Simulation summary

PBE run on cubic tantalum carbide, under uniaxial strain of +1.5% in the [111] direction finished: density of states at the Fermi level = 0.323 states/eV per atom, mean Fermi velocity = 9.506 10⁵ m/s, uniaxial stress, positive in tension = 6.370 GPa
PBEsol run on CdCu3O4 [No. 6], +3.6% biaxial strain in (001), no Poisson relaxation finished: density of states at the Fermi level = 0.732 states/eV per atom, mean in-plane stress, positive in tension = 8.777 GPa
rev-vdW-DF2 run on iridium diselenide [No. 164] finished: density of states at the Fermi level = 0.630 states/eV per atom, mean Fermi velocity = 4.207 10⁵ m/s
RPBE run on manganese orthotellurate [No. 146] finished: density of states at the Fermi level = 0.048 states/eV per atom, spin polarisation near the Fermi level = -68.34 %, largest spin moment on one atom = 3.966 μB
r²SCAN+rVV10 run on SrHfBi2Sb4 [No. 123], pressurized to 4 GPa (remark: doubtful: the k-mesh, or the interpolation on it, may be too coarse) finished: density of states at the Fermi level = 0.673 states/eV per atom
PBE run on Mg2LiIr3In2 [No. 115] finished: density of states at the Fermi level = 0.264 states/eV per atom
RPBE run on Hf3Ti3NiAl2 [Amm2] finished: density of states at the Fermi level = 1.116 states/eV per atom
r2SCAN run on TiCoCu2 [No. 99], +1.5% biaxial strain in (001), no Poisson relaxation finished: density of states at the Fermi level = 0.469 states/eV per atom, mean Fermi velocity = 3.450 10⁵ m/s
r²SCAN+rVV10 run on ScGe2InTe5 [P3m1], +1% biaxial strain in the (0001) plane finished: density of states at the Fermi level = 0.066 states/eV per atom
LDA run on L12 Pt3In, -1.6% (111) biaxial strain finished: density of states at the Fermi level = 0.760 states/eV per atom, mean Fermi velocity = 3.978 10⁵ m/s, energy relative to the unstrained cell = 10.63 meV/atom, mean in-plane stress, positive in tension = -7.092 GPa
PBEsol run on Fe2CoNi [No. 123], at the lattice parameters of Fe2CoPd finished: density of states at the Fermi level = 1.107 states/eV per atom, mean Fermi velocity = 3.204 10⁵ m/s, spin polarisation near the Fermi level = -69.75 %, largest spin moment on one atom = 2.719 μB
PBEsol run on RuIrGa2 [No. 123], at the lattice parameters of RuNiGa2 finished: density of states at the Fermi level = 0.418 states/eV per atom, mean Fermi velocity = 5.303 10⁵ m/s
r²SCAN+rVV10 run on MoReS2Se2 [P3m1] finished: density of states at the Fermi level = 0.506 states/eV per atom
PBE+D3(BJ)-ATM run on rock-salt titanium nitride, under uniaxial strain of -1% in the [001] direction finished: density of states at the Fermi level = 0.408 states/eV per atom, mean Fermi velocity = 7.289 10⁵ m/s, energy relative to the unstrained cell = 1.882 meV/atom, uniaxial stress, positive in tension = -6.526 GPa
PBEsol run on TiTa [No. 156] finished: density of states at the Fermi level = 1.487 states/eV per atom
LDA run on Si4Ge3C [P-43m], -1.5% uniaxial strain along [111] finished: density of states at the Fermi level = 0.062 states/eV per atom